Simulation summary

| formula | case | theory | remark | result |
|---|---|---|---|---|
| Zn-decorated Σ9 (114)[1-10] symmetric tilt grain boundary in fcc Cu | sitting substitutionally on Cu positions, solute excess counted as 3.69 solute atoms per nm² | PBEsol + Landauer transport | the same calculation in r2SCAN missed its lab check on pure metals' clean boundaries; a lower structure may exist; may not be converged | added area-specific resistance vs. the undoped boundary 0.012 fΩ m²; areal resistance 0.130 fΩ m²; mean reflection coefficient for electrons 12.8 %; specific Landauer conductance (per unit area) 0.9897 ×10¹⁵ S/m² |
| fcc Ir Σ27 (1 -4 1)/(-11 -4 5) asymmetric grain boundary (θ = 35.4°) with interstitial C | 148 sites prescreened with a machine-learned potential, this one at rank 3 from the most stable, 1.06 solute atoms per square nanometre | LAK + Landauer transport | the same calculation in r2SCAN missed its lab check on pure metals' clean boundaries; the solute changed the boundary's structure | added area-specific resistance vs. the undoped boundary 0.063 fΩ m²; areal resistance 0.712 fΩ m²; mean reflection coefficient for electrons arriving from the (1 -4 1) grain 59.1 %; mean reflection coefficient for electrons arriving from the (-11 -4 5) grain 58.4 %; specific Landauer conductance (per unit area) 0.8257 ×10¹⁵ S/m² |
| Ti at the Σ3 (112) coherent twin (symmetric tilt about [1-10]) in bcc W | sitting substitutionally on W positions, solute excess counted as 2.71 solute atoms per nm² | PBEsol + SOC + Landauer transport | the same calculation in r2SCAN missed its lab check on pure metals' clean boundaries; the solute hardly binds there; the solute's site lies off the boundary plane; may not be converged | added area-specific resistance vs. the undoped boundary 0.15 fΩ m²; areal resistance 1.33 fΩ m²; mean reflection coefficient for electrons 51.1 %; specific Landauer conductance (per unit area) 0.3827 ×10¹⁵ S/m² |